Computed values

r2SCAN meta-GGA run on PdCrSnO6 (space group P42nm) finished: mean Pd on-site force constant = 568 N/m, mean Cr on-site force constant = 346 N/m, mean Sn on-site force constant = 401 N/m, mean O on-site force constant = 241 N/m
r2SCAN+U run on SnV3O8 (space group P1) finished: mean Sn on-site force constant = 391 N/m, mean V on-site force constant = 370 N/m, mean O on-site force constant = 221 N/m
r2SCAN meta-GGA run on GaBeCuSe3 (space group Cm) finished: mean Cu on-site force constant = 70 N/m, mean Be on-site force constant = 108 N/m, mean Ga on-site force constant = 159 N/m, mean Se on-site force constant = 154 N/m
r2SCAN meta-GGA run on Pd3B (space group Pnma) finished: mean Pd on-site force constant = 151 N/m, mean B on-site force constant = 108 N/m
r2SCAN+U run on Ba4NiO6 (space group R-3c) finished: mean Ba on-site force constant = 111 N/m, mean Ni on-site force constant = 370 N/m, mean O on-site force constant = 116 N/m
r2SCAN+rVV10 run on InAgSeS (space group I212121) finished: mean Ag on-site force constant = 48 N/m, mean In on-site force constant = 148 N/m, mean Se on-site force constant = 123 N/m, mean S on-site force constant = 129 N/m
r2SCAN meta-GGA run on Sm2MnGa6 (space group Fm-3m) finished: mean Sm on-site force constant = 114 N/m, mean Mn on-site force constant = 147 N/m, mean Ga on-site force constant = 102 N/m
r2SCAN meta-GGA run on Y2O3 (yttrium oxide) (space group R-3c) finished: mean Y on-site force constant = 241 N/m, mean O on-site force constant = 156 N/m
r2SCAN meta-GGA run on NiBiIO6 (space group P-31c) finished: mean Bi on-site force constant = 136 N/m, mean Ni on-site force constant = 225 N/m, mean I on-site force constant = 795 N/m, mean O on-site force constant = 201 N/m
r2SCAN meta-GGA run on CaZnGe2N4 (space group I-4) finished: mean Ca on-site force constant = 172 N/m, mean Zn on-site force constant = 111 N/m, mean Ge on-site force constant = 430 N/m, mean N on-site force constant = 279 N/m
r2SCAN meta-GGA run on IrRuO4 (space group Cmmm) finished: mean Ru on-site force constant = 515 N/m, mean Ir on-site force constant = 652 N/m, mean O on-site force constant = 294 N/m
r2SCAN meta-GGA run on Hf2CP (space group P63/mmc) finished: mean Hf on-site force constant = 222 N/m, mean C on-site force constant = 187 N/m, mean P on-site force constant = 192 N/m